Calculated properties

Crystal	Symmetry	System	Functional	Result
Mg2PtRhCu4	I4/mmm	-	r2SCAN+SOC	DOS near EF (about ±0.4 eV) 0.333 states/eV per atom; mixing energy relative to MgRhCu2 and MgPtCu2 in the P4/mmm structure -1.161 meV per atom
NbMoSi4C6	Pmm2, orthorhombic	-	PBEsol	DOS near EF (about ±0.4 eV) 0.292 states/eV per atom
WGe5C6	C222, orthorhombic	-	r2SCAN	DOS near EF (about ±0.4 eV) 0.305 states/eV per atom
Ba6InGaO10	I-42m, tetragonal	(001)-plane biaxial strain: +1.5%	LDA	DOS near EF (about ±0.4 eV) 1.111 states/eV per atom